Simulation summary

AlAs$_2$In$_2$P (Pm); BEEF-vdW; median energy of optical excitations 3.910 eV
Au$_4$CsP$_2$Rb (F222); rMGGAC; median energy of optical excitations 3.478 eV
IrRh3P8 (P1); DFT-HSE06; median energy of optical excitations 4.626 eV; ΔH$_{mix}$ relative to RhP$_2$ (P21/c) and IrP$_2$ (P21/c) -0.441 meV atom⁻¹
AsN$_3$O$_2$Si$_4$ (P1); TM; median energy of optical excitations 7.673 eV
Bi2OS2 (Cmc21); DFT-HSE06; median energy of optical excitations 4.482 eV
B4AsP3 (P-43m); DFT-HSE06; median energy of optical excitations 7.108 eV; ΔH$_{mix}$ relative to BP (F$\bar{4}$3m) and BAs (F$\bar{4}$3m) 12.73 meV atom⁻¹
Li$_4$N$_2$Zn (C2/m); TASK; median energy of optical excitations 6.219 eV
HfIn$_4$O$_{12}$Sn$_2$ (P1); DFT-r2SCAN; median energy of optical excitations 9.044 eV; ΔH$_{mix}$ relative to In$_4$Sn$_3$O$_{12}$ (P1) and In$_4$Hf$_3$O$_{12}$ (P1) -6.552 meV atom⁻¹
Ag$_2$GeS$_4$Sr (I222); HSEsol; median energy of optical excitations 6.480 eV
OS$_2$Sb$_2$ (Cmc2$_1$); TASK; median energy of optical excitations 4.733 eV
wolframite-type ScTaO4 (P2/c); GW (G0W0@r2SCAN); median energy of optical excitations 9.914 eV
ordered TaSe$_{0.25}$S$_{2.75}$ (Pm); r2SCAN+rVV10; median energy of optical excitations 3.263 eV
GaInO$_3$ (P6$_1$); TASK; median energy of optical excitations 11.31 eV
ordered OsSi$_{0.75}$Ge$_{0.25}$ (R3); HSEsol; median energy of optical excitations 4.147 eV
LuS$_3$Y (Cmcm); DFT-HSE06; median energy of optical excitations 6.392 eV
perovskite KO$_3$Ta; revTPSS; median energy of optical excitations 5.983 eV